{"compound": "H interstitial near the interface between HfO2 and Ga-terminated GaAs(001)", "system": "5.4 Å into the GaAs from interface 2, the lower cation-terminated (001) face of GaAs against HfO2, bonded to 1 As + 1 Ga at charge +1, bonded to 1 Ga at charge -1", "method": "HISS", "remark": "one site in one model; its depth differs with its charge; the same calculation in HSE06 missed its lab check", "transition level above valence band of GaAs (+1/-1) [eV]": 1.06}
{"compound": "rutile (titania)", "system": "Ir substitutional on Ti (Ir_Ti), charge +3, spin 1, about D2h symmetry, nucleus: O with 3 Ti at 1.94 to 1.98 Å, 3.54 Å from the atom with the most spin, mean of 4 alike", "method": "HSE06 hybrid DFT", "remark": "the ground state is unsure", "isotropic ¹⁷O hyperfine coupling a [MHz]": -1.46, "axial ¹⁷O hyperfine coupling b (A∥ = a + 2b) [MHz]": -0.62, "quadrupole coupling eQVzz/h of ¹⁷O [MHz]": 1.80, "field-gradient asymmetry η": 0.76, "net spin on the atom (in its Voronoi cell) [electrons]": 0.011, "net p spin on the atom (in its PAW sphere) [electrons]": 0.011}
{"compound": "a Si dangling bond (backed by three N) with added Cl near the interface of SiO2 on Si3N4 (model 2)", "system": "2.3 Å into the amorphous Si3N4 from interface 1", "method": "HSE06 hybrid DFT", "remark": "one site in one model; shallow levels aren't counted; a lower structure may be missing", "stable charge across the gap of amorphous Si3N4 [e]": 0.00}
{"compound": "the reaction Si2H6* → SiH3SiH2* + H* on Si-terminated PtSi(011) (axes b < a < c) precovered with 3.8 CH2CHCH2 per nm²", "system": "1.58 nm² cell", "method": "RPBE//rev-vdW-DF2", "remark": "not checked against measurements", "reaction energy (each species adsorbed separately) [eV]": -0.70}
{"compound": "ScAl", "space_group": "Pm-3m", "system": "vacancy-mediated Ga diffusion, Ga substituting for Sc together with an Sc vacancy as the initial state, whose lowest-energy solute-vacancy complex places Ga on an Al site", "method": "PBEsol on r2SCAN geometries", "remark": "not checked against measurements; the host rearranges differently round the pair and the lone vacancy", "solute-vacancy binding energy (positive if they attract) [eV]": 0.41}
{"compound": "Al–CH3CH(CH2)CH3 bond cleavage in Al(CH3CH(CH2)CH3)(EtCp)*, giving Al(EtCp)* and CH3CH(CH2)CH3*, on Al/Ru-terminated RuAl(110)", "method": "harmonic transition-state theory on RPBE//rev-vdW-DF2", "log10 of the backward rate constant in s⁻¹ (300 °C, per site at unit coverages)": 3.4}
{"compound": "amorphous phase of TeO2", "system": "reaction Te-O + H2O → Te-OH + H-O of one molecule with one Te-O bond, single typical site: bond length 1.86 Å, Te under attack with 4 O neighbors, departing O with 2 Te neighbors and a bond angle of 156°", "method": "PBE0-D3(BJ) on r2SCAN+rVV10 geometries", "remark": "not checked against measurements; a learned potential made the glass", "energy of the molecule beside the bond before it reacts (relative to the free gas and the empty glass) [eV]": -0.41}
{"compound": "lone Ag atom adsorbed on Rh(111) with both in-plane lattice constants expanded by 3%", "method": "DFT (PBEsol)", "distance to the nearest Rh atom (at its lowest site) [Å]": 2.68, "height above the clean surface's outermost atom (at its lowest site) [Å]": 2.13, "Bader charge (at its lowest site) [e]": 0.10, "magnitude of its Hirshfeld spin moment (at its lowest site) [μB]": 0.00, "energy in the hcp hollow less that in the fcc hollow [eV]": 0.029}
{"compound": "atomic In on a single ZrS2 sheet (1T polytype, isolated adatom)", "method": "transition-state theory on r2SCAN+rVV10", "remark": "this method missed its lab check on barriers; may depend on the cell and k-mesh", "rate per path of hopping in the easiest direction (25 °C) [s⁻¹]": 1.2e+10, "rate per path of hopping in the easiest direction (100 °C) [s⁻¹]": 3e+10}
{"compound": "(1-100) GaN capped with SiO2", "system": "O atom (bonded to 2 Si at 1.59 to 1.65 Å with an angle of 129°; 3.9 Å from the defect's centre; 3.3 Å into the amorphous SiO2 from the interface) at an N vacancy (charge +3; 0.6 Å into the GaN from the interface) in a stack", "method": "HSE06 ΔSCF", "remark": "atoms' shifts narrowly missed their lab check; one small model of the interface; includes a wider rearrangement of the stack; atoms move off their sites; not converged with the cell's size", "core-level O 1s binding-energy shift (relative to the same atom without the defect) [eV]": 4.62}
{"compound": "amorphous In-Zn oxide (In:Zn = 1:1)", "system": "In atom (bonded to 6 O; 3.93 Å from the defect) at an O vacancy with one H 2.3 Å away (charge -1; as H on metal; the missing O was bonded to 1 In and 3 Zn; the metals nearest to the vacant site are In at 1.5 Å, Zn at 1.7 Å, Zn at 1.9 Å, Zn at 2.4 Å and Zn at 3.4 Å)", "method": "r2SCAN meta-GGA", "remark": "not checked against measurements; a learned potential made the glass; it may ionize in a larger cell; metals trap two of the electrons, and in HSE06 such forms are almost never as stable as charge +1; without the cell's charged background, about 0.2 eV higher per unit of positive charge; with the core hole its sign may differ", "initial-state In 1s binding-energy shift (relative to its element's mean in the defect-free film) [eV]": 0.09, "initial-state In 1s binding-energy shift (relative to the same atom without the defect) [eV]": -0.01}
{"compound": "H2 on Ir(111) with 5.8 preadsorbed N atoms per nm²", "system": "1.03 nm² surface supercell", "method": "rev-vdW-DF2", "remark": "this method missed its lab check on clean surfaces; a stray imaginary mode, so a lower structure may lie near", "adsorption energy (negative if bound) [eV]": -0.07, "change in adsorption energy from the clean surface (positive if weaker) [eV]": -0.03}